Simulation summary

compound; case; method; remark; result
In-Ga-Zn oxide (amorphous, 5:1:6 metal atomic ratio); "O atom (neighbours In at 2.12 Å (which has 5 O), In at 2.15 Å (6 O), In at 2.21 Å (3 O); 3.06 Å from the defect) at an O vacancy with one H 2.1 Å away (charge -1; as H on metal; the missing O was bonded to 2 In and 2 Zn; the metals nearest to the vacant site are In at 1.4 Å, Zn at 2.2 Å, Zn at 2.6 Å, Zn at 2.7 Å and In at 2.7 Å)"; r2SCAN; "not checked against measurements; a learned potential made the glass; the structure isn't a minimum in HSE06; it may ionize in a larger cell; metals trap two of the electrons, and in HSE06 such forms are almost never as stable as charge +1; without the cell's charged background, about 0.2 eV higher per unit of positive charge; with the core hole its sign may differ"; "O 1s binding energy shift in the initial-state approximation, relative to the O mean in the pristine film -0.25 eV; initial-state O 1s core-level binding energy shift relative to the same atom in the defect-free structure -0.23 eV"
In-Ga-Zn oxide (amorphous, 1:2:1 metal atomic ratio); O atom (neighbours Ga at 1.82 Å (which has 4 O), Ga at 1.88 Å (4 O), In at 2.15 Å (5 O)), defect-free, quenched sample 7, 1 eV broadening, energy scale calibrated to ZnO's measured peak; r2SCAN with half a core hole; "not checked against measurements; a learned potential made the glass"; "O K-edge XAS peak cross-section (1st of 4 peaks) 0.98 Mb; O K-edge XANES peak height (absolute cross section, 2nd of 4 peaks) 0.97 Mb; O K-edge XANES peak cross-section (peak 3 of 4) 0.96 Mb; O K-edge XAS peak cross-section (peak 4 of 4) 0.46 Mb"